Calculated properties

| Compound | Symmetry | Case | Method | Remark | Result | measured |
|---|---|---|---|---|---|---|
| In2Ga3AlN6 | P3m1 | C substituting for N (site 6 of 6), 1 in 24 | MACE-MPA-0 (machine-learned potential) | - | substitution energy 2.53 eV | - |
| (110)-oriented LiMgPdSn-type RuFeCoSi surface | - | 8.0 Å film | GGA-PBE | - | magnetic moment 1.06 μB per atom | - |
| rock-salt tin telluride | - | Ga<sub>Sn</sub> center, 1 in 16 | GGA-PBEsol | doubtful | substitution energy 0.02 eV | - |
| InSn | - | film with its surfaces parallel to the (010) planes, about 10 Å thick ({110} on the underlying cubic axes), with Cd for the outermost In | WC | doubtful | density of states within about 0.2 eV of the Fermi level 0.517 states/eV per atom | - |
| NaCl-type sodium iodide | - | Ag<sub>Na</sub> center, 1 in 16 | DFT-LDA | doubtful: it includes the strain energy of another functional's geometry | substitution energy 2.49 eV | - |
| rutile-type ZrO2 | P42/mnm | Ge substituting for Zr, 1 in 8 | optB88-vdW | - | computed widest gap near the Fermi level 2.841 eV; computed gap between filled and empty levels 2.841 eV | undoped ZrO2 (phase not stated): band gap 5.8 eV |
| ordered InSe<sub>0.5</sub>S<sub>0.5</sub> | P-3m1 | ultrathin sheet, 1 layer | PBE+D3 | - | formation energy -0.53 eV per atom | - |
| (11-20)-oriented ilmenite-type potassium metaantimonate surface | - | 8.1 Å film | PET-MAD-S 1.6 (machine-learned potential) | - | surface energy 0.80 J/m² | - |
| LaThZn | Ima2 | - | PET-MAD-S 1.6 (machine-learned potential) | doubtful: it relaxed to a cell whose proportions differ from the given one's by over 8% | volume 27.8 Å³ per atom | - |
| (001)-oriented FeSi-type ruthenium monosilicide surface | P2<sub>1</sub>3 | 4.7 Å film | GGA-PBEsol | - | work function 4.71 eV | - |
| WMoSe4 | C2/m | sheet, 1 layer | DFT-LDA | - | electron affinity 4.08 eV | - |
| bismuth oxytelluride | I4/mmm | - | PBEsol+D3(BJ) | - | density of states within about 0.2 eV of the Fermi level 0.042 states/eV per atom | - |